Calculated properties

Within HSE06, tetragonal RhRb$_{3}$O$_{4}$ (I4/mmm) (uniaxially strained by -2% along [100]) is found to have a theoretical bandgap of 1.07 eV. orthorhombic GaAu$_{3}$ (Immm) was studied in LDA, where its theoretical bandgap equals 0.00 eV. Within HLE17, trigonal NiSrSO$_{6}$ (P312) (biaxially strained by +1% in the (0001) plane, cell otherwise fixed) is found to have a theoretical bandgap of 1.38 eV. Within PBEsol, rhombohedral Al$_{5}$AgCo (R3m) (fixed CoCuAl$_{5}$ cell) is found to have a theoretical bandgap of 0.00 eV. trigonal GaIrCr (P3m1) was studied in r²SCAN+SOC, where its theoretical bandgap equals 0.00 eV. triclinic C$_{2}$F$_{6}$Hg$_{2}$O$_{6}$S$_{2}$ (P$\bar{1}$) (pressurized to 1.5 GPa) was studied in HSE06+D3(BJ), where its theoretical bandgap equals 4.96 eV. MgGa2SSe3 (P1) was studied in HSE06, where its theoretical bandgap equals 3.09 eV. Within HISS, monoclinic Gd$_{3}$SbO$_{3}$ (C2/m) (pressurized to 5 GPa) (remark: not the ground state) is found to have a theoretical bandgap of 1.01 eV.